formula	space group	system	method	result
MgSc2Se4 spinel	-	-	PBE	E_f -1.59 eV atom⁻¹
layered Li2MnO3	C2/m	at 12 GPa	PBEsol	magnetization M 0.00 μB per atom